{"formula": "HfSe6TiZr", "sg": "No. 156", "xc": "LDA", "calculated band gap [eV]": 0.00}